DFT results

[MACE-MPA-0 (machine-learned potential)] HgMg4Se2Te3 (Imm2, #44): arithmetic mean of the Voigt and Reuss shear moduli = 14.58 GPa, Young's modulus (Voigt–Reuss–Hill average) = 38.84 GPa, Poisson's ratio from the Hill-averaged bulk and shear moduli = 0.332, longitudinal wave velocity of the polycrystalline aggregate = 3.644 km s⁻¹, polycrystalline transverse sound velocity = 1.828 km s⁻¹, Debye temperature derived from elastic moduli = 192.4 K
[PET-OMat-S (machine-learned potential)] B2Co2Hf (I4/mmm, #139): arithmetic mean of the Voigt and Reuss shear moduli = 159.1 GPa, Young's modulus (Voigt–Reuss–Hill average) = 392.7 GPa, second-order elastic constant C11 = 404.0 GPa, second-order elastic constant C12 = 160.1 GPa, second-order elastic constant C13 = 171.1 GPa, second-order elastic constant C33 = 405.2 GPa
[DFT (r2SCAN)] Sc3GaN4 (Cmmm): arithmetic mean of the Voigt and Reuss shear moduli = 139.2 GPa, Young's modulus (Voigt–Reuss–Hill average) = 343.1 GPa, Poisson's ratio from the Hill-averaged bulk and shear moduli = 0.232, longitudinal wave velocity of the polycrystalline aggregate = 9.011 km s⁻¹, polycrystalline transverse sound velocity = 5.324 km s⁻¹
[PET-OMat-S (machine-learned potential)] Ga7PAs5Sb (R3m): arithmetic mean of the Voigt and Reuss shear moduli = 36.36 GPa, Young's modulus (Voigt–Reuss–Hill average) = 90.19 GPa, second-order elastic constant C11 = 110.8 GPa, second-order elastic constant C12 = 33.67 GPa, second-order elastic constant C13 = 27.60 GPa, second-order elastic constant C33 = 121.4 GPa